1. substitutional As on Si site 2 (1 Ti, 2 Ge and 2 Si neighbors) in the amorphous Ti0.50(Si,Ge)0.50 contact layer on Si0.5Ge0.5 (sample 15): r2SCAN (our DFT code, unrelaxed) segregation energy from the bulk -0.61 eV, shift of the electron barrier -0.280 eV
2. Ir Σ19(331) GB with Si_i at site 1: LDA (VASP, on a learned potential's structure, mesh ang: 32) segregation energy per defect -1.32 eV, boundary energy 0.28 J/m²
3. insertion of AlI into the H3CH2Si–OH bond: CCSD(T) at the basis limit insertion barrier 47.55 kJ/mol, reaction energy -110.87 kJ/mol
4. O adsorbed on the Pt/Ir/Pt(111) sandwich structure: the mean of r2SCAN and BEEF-vdW O adsorption energy at 1/4 ML -0.96 eV, O adsorption energy from 1/4 to 1/2 ML -0.54 eV, O adsorption energy from 1/2 to 1 ML 0.36 eV, change in work function at 1/4 ML 0.35 eV, upright O vibration at 1/4 ML 428 cm⁻¹, energy of swapping the top two layers under oxygen -0.19 eV/atom